According to transition-state theory on ωB97M-V//r2SCAN+rVV10, isopropoxodimethylaluminium adsorbed on a full inhibitor layer of bis(dimethylamino)dimethylsilane (bound by SiMe2(NMe2)2 + H* → SiC4H12N* + C2H7N; 2.1 per nm²) on amorphous SiO2 with 4.1 OH per nm² (1.45 nm² cell) (remark: not checked against measurements; one patch of a glass that a learned potential made; the slab has a lower form; with estimated vibrations) has a Arrhenius activation energy of molecular desorption (250 °C) of 1.36 eV, a log10 of the rate constant of molecular desorption in s⁻¹ (150 °C) of 4.3, a log10 of the rate constant of molecular desorption in s⁻¹ (250 °C) of 7.4 and a log10 of the rate constant of molecular desorption in s⁻¹ (350 °C) of 9.5.
At the transition-state theory on rev-vdW-DF2//r2SCAN+rVV10 level, tetraisopropoxohafnium adsorbed on a full inhibitor layer of acetylacetone (enol) (bound by Hacac + NH2* → C5H7O2* + NH3; 3.4 per nm²) on a-Si3N4 surface bearing 4.3 NH2 groups and 4.3 NH groups per nm² (supercell area of 1.16 nm²) (remark: not checked against measurements; crowded by its periodic images; one patch of a glass that a learned potential made; the slab has a lower form; with estimated vibrations) shows a Arrhenius activation energy of molecular desorption (250 °C) of 1.18 eV, a log10 of the rate constant of molecular desorption in s⁻¹ (150 °C) of 9.1 and a log10 of the rate constant of molecular desorption in s⁻¹ (250 °C) of 11.8.